DFT results

Q: What does DFT (r2SCAN) give for RbCsO (P2/m)?
A: The crystallographic density Dx is 4.05 g/cm³, the energy relative to the most stable decomposition products is 21 meV atom⁻¹ and the E_coh is 2.49 eV atom⁻¹.

Task: estimate the DFT (r2SCAN) result for Pt2AcGe2 (I4/mmm).
Answer: crystallographic density Dx 12.21 g/cm³, E_coh 5.42 eV atom⁻¹ and density of states at the Fermi energy 0.633 per eV per atom

Task: estimate the DFT (r2SCAN) result for ZnCaK2F6 (Fm-3m).
Answer: crystallographic density Dx 3.28 g/cm³, energy relative to the most stable decomposition products 20 meV atom⁻¹ and E_coh 4.32 eV atom⁻¹

Task: estimate the r2SCAN+U result for Fe9Li7O16 (P222).
Answer: crystallographic density Dx 4.59 g/cm³ and energy relative to the most stable decomposition products 13 meV atom⁻¹